First-principles data

wurtzite InN [P63mc], Sn on In's site, charge +1, no free-carrier scattering, 1e20 defects/cm³, averaged over directions | HSE06 (partly with r2SCAN force constants) + T-matrix and Boltzmann transport (remark: the same calculation in r2SCAN missed its lab check on dopants that give free carriers; the defect's scattering is probably a little low) | phonon thermal conductivity at 300 K with defect-induced force-constant changes but no mass difference 106 W/(m·K)
zinc-blende BP [F-43m], Mg interstitial defect (Mg_i), defects of charge +2, ignoring scattering from mobile carriers | HSE06 (partly with r2SCAN force constants) + T-matrix and Boltzmann transport (remark: the same calculation in r2SCAN missed its lab check on dopants that give free carriers; from a small supercell, whose images affect the defect strongly) | kL (300 K, defect conc. 1e17 cm⁻³) 535 W/(m·K) | κL at 300 K with 1 × 10¹⁸ defects/cm³ 526 W/(m·K) | κL at 300 K with 1 × 10¹⁹ defects/cm³ 457 W/(m·K) | lattice thermal conductivity (LTC) with 1 × 10^20 defects/cm^3 at T = 300 K 262 W/(m·K) | phonon heat conductivity for 1 × 10²¹ defects per cubic centimeter at 300 K 105 W/(m·K)
ZnInGaO4 [R3m], Si on Ga's site, ordered model, charge +1, no free-carrier scattering, 1e20 defects/cm³ | PBEsol (partly with r2SCAN force constants) + T-matrix and Boltzmann transport (remark: the same calculation in r2SCAN missed its lab check on dopants that give free carriers; the defect's scattering is probably a little low; the real, disordered material conducts heat much less well) | lattice thermal conductivity perpendicular to the c axis at 300 K 24.1 W/(m·K) | κph(300 K) along c 18.0 W/(m·K)
Si, substitutional Re (Re_Si), defects of charge -1, ignoring scattering from mobile carriers | PBEsol (partly with r2SCAN force constants) + T-matrix and Boltzmann transport (remark: the same calculation in r2SCAN missed its lab check on dopants that give free carriers; rough, as it's largely extrapolated to long waves; from a small supercell, whose images affect the defect strongly) | phonon heat conductivity for 1 × 10²¹ defects per cubic centimeter at 300 K 15.1 W/(m·K)
AlAs, Zr substituting for Al (Zr_Al), defects of charge +1, ignoring scattering from mobile carriers | r2SCAN + T-matrix and Boltzmann transport (remark: this method missed its lab check on dopants that give free carriers; the defect's scattering is probably a little low) | kL (300 K, defect conc. 1e17 cm⁻³) 99.9 W/(m·K) | κL at 300 K with 1 × 10¹⁸ defects/cm³ 95.2 W/(m·K) | κL at 300 K with 1 × 10¹⁹ defects/cm³ 71.6 W/(m·K) | lattice thermal conductivity (LTC) with 1 × 10^20 defects/cm^3 at T = 300 K 32.9 W/(m·K) | phonon heat conductivity for 1 × 10²¹ defects per cubic centimeter at 300 K 11.6 W/(m·K)
MgO, Cr substituting for Mg (Cr_Mg), defect charge +1, spin moment 3 μB, concentration 1·10²⁰ cm⁻³, neglecting scattering by free electrons and holes | HSE06 (partly with r2SCAN force constants) + T-matrix and Boltzmann transport (remark: the same calculation in r2SCAN missed its lab check on dopants that give free carriers; leaves out scattering by the defect's spin or reorientation) | κ_lat at 300 K with the defects modeled as pure mass disorder 48.5 W/(m·K)
4H-SiC, Ga substituting for C (Ga_C), 4H structure, defect on C_h with net charge +1 and 2 unpaired electrons, carrier scattering not included, 1e20 defects per cm³ | HSE06 (partly with r2SCAN force constants) + T-matrix and Boltzmann transport (remark: the same calculation in r2SCAN missed its lab check on dopants that give free carriers; the defect's scattering is probably a little low; leaves out scattering by the defect's spin or reorientation; from a small supercell, whose images affect the defect strongly) | lattice thermal conductivity perpendicular to the c axis at 300 K 151 W/(m·K) | κph(300 K) along c 136 W/(m·K)
wurtzite AlN [P63mc], Se on N's site, charge +1, no free-carrier scattering, 1e20 defects/cm³, averaged over directions | PBEsol (partly with r2SCAN force constants) + T-matrix and Boltzmann transport (remark: the same calculation in r2SCAN missed its lab check on dopants that give free carriers) | κ_lat at 300 K with the defects modeled as pure mass disorder 147 W/(m·K)
wurtzite BeO [P63mc], Ge on Be's site, charge +2, no free-carrier scattering, averaged over directions | PBEsol (partly with r2SCAN force constants) + T-matrix and Boltzmann transport (remark: the same calculation in r2SCAN missed its lab check on dopants that give free carriers; the defect's scattering is probably a little low) | kL (300 K, defect conc. 1e17 cm⁻³) 370 W/(m·K) | κL at 300 K with 1 × 10¹⁸ defects/cm³ 363 W/(m·K) | κL at 300 K with 1 × 10¹⁹ defects/cm³ 312 W/(m·K) | lattice thermal conductivity (LTC) with 1 × 10^20 defects/cm^3 at T = 300 K 158 W/(m·K) | phonon heat conductivity for 1 × 10²¹ defects per cubic centimeter at 300 K 43.3 W/(m·K)
beta-Si3N4, nitrogen monovacancy (V_N), direction-averaged, N site (Wyckoff 6h), net charge +1, excl. carrier scattering of phonons | PBEsol (partly with r2SCAN force constants) + T-matrix and Boltzmann transport (remark: the same calculation in r2SCAN missed its lab check on dopants that give free carriers; the defect's scattering is probably a little low; this method makes the pure crystal's conductivity far too high; a lower structure may have been missed; this charge state may not be the stable one) | kL (300 K, defect conc. 1e17 cm⁻³) 162 W/(m·K) | κL at 300 K with 1 × 10¹⁸ defects/cm³ 159 W/(m·K) | κL at 300 K with 1 × 10¹⁹ defects/cm³ 133 W/(m·K) | lattice thermal conductivity (LTC) with 1 × 10^20 defects/cm^3 at T = 300 K 69.9 W/(m·K) | phonon heat conductivity for 1 × 10²¹ defects per cubic centimeter at 300 K 25.4 W/(m·K)
alpha-Al2O3, Gd substituting for Al (Gd_Al), charge state 0, defect concentration 1×10²⁰ cm⁻³, orientational average | r2SCAN + T-matrix and Boltzmann transport (remark: this method missed its lab check; may not be converged in the phonon mesh) | lattice thermal conductivity at 300 K with a boundary scattering length of 20 nm 10.5 W/(m·K) | lattice thermal conductivity at 300 K with a boundary scattering length of 100 nm 15.5 W/(m·K) | lattice thermal conductivity at 300 K with a boundary scattering length of 1000 nm 21.0 W/(m·K)
GaN, Al substituting for Ga (Al_Ga), defect charge q = 0, orientation-averaged | HSE06 (partly with r2SCAN force constants) + T-matrix and Boltzmann transport (remark: the same calculation in r2SCAN missed its lab check) | kL (300 K, defect conc. 1e17 cm⁻³) 238 W/(m·K) | κL at 300 K with 1 × 10¹⁸ defects/cm³ 237 W/(m·K) | κL at 300 K with 1 × 10¹⁹ defects/cm³ 227 W/(m·K) | lattice thermal conductivity (LTC) with 1 × 10^20 defects/cm^3 at T = 300 K 177 W/(m·K) | phonon heat conductivity for 1 × 10²¹ defects per cubic centimeter at 300 K 95.6 W/(m·K)